Calculated properties

r²SCAN gives K2ZnP4O12 in Cc a conduction-band effective mass of 0.53 m_e.